* Cd2HgTe3 [Cmc21]: revTPSS (remark: doubtful: it includes the strain energy of another functional's geometry) energy of mixing from HgTe and CdTe in the P63mc structure 3.613 meV/atom
* trigonal CdHg₅Te₆ [P31m, no. 157]: revTPSS (remark: doubtful: it includes the strain energy of another functional's geometry) energy of mixing from HgTe and CdTe in the P63mc structure 2.233 meV/atom
* Cd5HgTe6 [P31m]: vdW-DF-cx (remark: doubtful: it includes the strain energy of another functional's geometry) energy of mixing from HgTe and CdTe in the P63mc structure 1.729 meV/atom